O6SrTeZr [P-31c, #163], temperature: 600 K by DFT-r2SCAN -> median mean free path of heat carriers 11 nm, median heat-carrier speed 2.4 km/s, median relaxation time τ of the heat carriers 4.2 ps
Mg4O9Sb2 [P-3c1, #165], temperature: 600 K by DFT-r2SCAN -> median mean free path of heat carriers 29 nm, median heat-carrier speed 4.1 km/s, median relaxation time τ of the heat carriers 6.5 ps
Nd2Cu2O5 [Pbam], at 300 K by DFT-r2SCAN -> median mean free path of heat carriers 7.0 nm, median heat-carrier speed 2.5 km/s, median relaxation time τ of the heat carriers 2.8 ps
Ga4SiO8 [C2/m], at 600 K by DFT-r2SCAN -> median mean free path of heat carriers 15 nm, median heat-carrier speed 3.6 km/s, median relaxation time τ of the heat carriers 3.9 ps
Ni4TiGeO8 [F-43m], at 600 K by r²SCAN+U -> median mean free path of heat carriers 50 nm, median heat-carrier speed 3.7 km/s, median relaxation time τ of the heat carriers 12 ps
HoBi2O4Cl [P4/mmm], at 600 K by DFT-r2SCAN -> median mean free path of heat carriers 12 nm, median heat-carrier speed 2.2 km/s, median relaxation time τ of the heat carriers 5.6 ps
NaLuSiO4 [Pnma], at 300 K by DFT-r2SCAN -> median mean free path of heat carriers 45 nm, median heat-carrier speed 2.9 km/s, median relaxation time τ of the heat carriers 16 ps
MgB2O4 [C2/c], at 600 K by DFT-r2SCAN -> median mean free path of heat carriers 10 nm, median heat-carrier speed 5.2 km/s, median relaxation time τ of the heat carriers 1.8 ps